Simulation summary

1. TaNi4P2(001) slab in P4_2/mnm, 5.2 Å thick layer: DFT-PBEsol WF 4.87 eV
2. Au2AgZn(10-10) slab in R-3m, 8.4 Å thick layer: DFT (r2SCAN) (remark: doubtful: the cells may differ in a second way, such as a distortion that only some of them made, so their differences needn't come from the stated change) WF 4.57 eV
3. Ag6ZnGa5(010) slab in C2/m, 8.7 Å thick layer: DFT (LDA) WF 4.55 eV
4. LaIr2SnSb in P4/nmm, (100) surface, 4.4 Å film: rev-vdW-DF2 WF 3.83 eV